Simulation summary

VSnSe2S2, nanosheet
functional: PBE
remark: doubtful: it includes the strain energy of another functional's geometry
energy of mixing from VSnSe4 and VSnS4 as such sheets: -4.508 meV/atom